DFT results

According to HSE06, GaInCuAgTe$_4$ (101) (I$\bar{4}$, no. 82) (Ag termination above Te, from the bulk band edges) has a VBM depth below vacuum of 5.2 eV. According to r2SCAN+rVV10 with HSE06 band edges, a Co-for-Al substitution in Al$_3$Ba$_3$As$_5$ (R$\bar{3}$c, no. 167) (lattice site 18e (0.27, 0, 0.25), growth environment where the defect forms most readily) has a defect formation energy with E$_F$ halfway between the VBM and CBM of 0.50 eV.